DFT results

PBEsol on HSE06 geometries run on 3C-SiC [#216], zinc at the silicon position, 3C polytype, charge +1, spin 3/2, about Td symmetry, nucleus: Si with 4 C at 1.88 to 1.89 Å, 3.46 Å from the atom with the most spin, mean of 12 alike (remark: the isotropic part lacks core polarization) finished: isotropic ²⁹Si hyperfine parameter A_iso = 1.44 MHz, silicon-29 dipolar hyperfine coupling constant (A∥ − A_iso)/2 = -0.08 MHz
r2SCAN on HSE06 geometries run on Si, complex formed by a substitutional gold atom and a substitutional germanium atom, charge +1, spin 1, about Cs symmetry, nucleus: Si with 4 Si at 2.34 to 2.36 Å, 3.88 Å from the atom with the most spin, mean of 2 alike (remark: the ground state is unsure; the isotropic part lacks core polarization) finished: isotropic ²⁹Si hyperfine parameter A_iso = -7.23 MHz, silicon-29 dipolar hyperfine coupling constant (A∥ − A_iso)/2 = -2.06 MHz